| Formula | Space group | Theory | Mixing energy relative to YPtSb and ScPtSb in the F-43m structure [meV/atom] |
|---|---|---|---|
| YScPt2Sb2 | P-4m2, no. 115 | DFT-LDA | 10.99 |